Simulation summary

Task: estimate the HSE03 result for Hf2AlC MAX phase in #194.
Answer: calculated band gap 0.00 eV

Task: estimate the HSE06 hybrid DFT result for CdZn7S5Se3 in #156.
Answer: calculated band gap 1.88 eV